LDA gives Sr2BiI in R-3m a K0 of 28 GPa.
MACE-MPA-0 (machine-learned potential) predicts that intermetallic Na3Ag3Bi2 in R-3m has a K0 of 25 GPa.
PET-OMat-S (machine-learned potential) predicts that intermetallic LuMn2Sn2 in I4/mmm (remark: not the ground state) has a K0 of 62 GPa.
GGA-PBEsol gives intermetallic CoPd3Sn4 in P-3m1 a K0 of 127 GPa.
PET-OMat-S (machine-learned potential) gives intermetallic FePd2Au in R-3m a K0 of 149 GPa.
PET-MAD-S 1.6 (machine-learned potential) gives intermetallic Pd5Al3 in Cmmm a K0 of 148 GPa.
MACE-MPA-0 (machine-learned potential) predicts that the vanadium manganese germanide V3Mn3Ge2 in Pmm2 has a K0 of 126 GPa.
PET-OMat-S (machine-learned potential) gives diamond (carbon) a K0 of 424 GPa. As measured, C (Fd-3m) has a bulk modulus of 445 GPa (diamond, single crystal).